formula; theory; remark; segregation energy from its most stable site in bulk Ag (negative if bound) [eV]
N diffusion along the Σ5 (210)[001] symmetric tilt grain boundary in fcc Ag; DFT-PBEsol; the same calculation in r2SCAN missed its lab check; -0.55